Within transition-state theory on RPBE with PBEsol's prefactor, an Pd monomer at a B step, the kind with triangular microfacets, on Pd(111) (remark: the same calculation in r2SCAN+rVV10 missed its lab check on barriers; the slab's magnetism may be an artefact) is found to have a hopping rate per path for step descent at 25 °C of 3600 s⁻¹, a hopping rate per path for step descent at 100 °C of 210000 s⁻¹, a hopping rate per path for step descent at 250 °C of 2.1e+07 s⁻¹ and a hopping rate per path for step descent at 400 °C of 2.7e+08 s⁻¹.